r2SCAN+rVV10 run on Ge2Te3 (space group P-1) finished: net magnetic moment = 0.00 μB/atom
Boltzmann transport with scattering in proportion to the density of states (r2SCAN's bands fitted to HSE06's, with spin-orbit coupling) run on ordered PbSe0.5S0.5 (space group R-3m), temperature: 600, bands: hse06, doping: 20 finished: Seebeck coefficient with 10²⁰ electrons per cm³ at 600 K, with scattering in proportion to the density of states = -32 μV/K, Seebeck coefficient with 10²⁰ holes per cm³ at 600 K, with scattering in proportion to the density of states = 27 μV/K
r2SCAN run on BaNb8O14 (space group Pbam) finished: bulk modulus = 192 GPa
r2SCAN+rVV10 run on AgGe2Te3 (space group C2/m) finished: computed band gap = 0.00 eV
r2SCAN run on NaInSi2O6 (space group C2/c) finished: density = 4.13 g/cm³, energy above competing phases = -23 meV/atom, cohesive energy = 5.62 eV/atom; vs experiment: density = 4.13 g/cm³ (pyroxene, calculated from X-ray cell)
r2SCAN run on ScAl2CON (space group R-3m) finished: computed Kane energy of the transition across the least direct gap = 0.00 eV
Meep, on r2SCAN+rVV10 with the gap of HSE06 run on CuHg2AlTe4 (space group I-42m) finished: wire-grid extinction ratio at 365 nm = 18.7 dB, wire-grid transmittance at 365 nm = 71 %
HSE06 run on Mg3Ga4O9 (space group P-1) finished: volume = 12.3 Å³/atom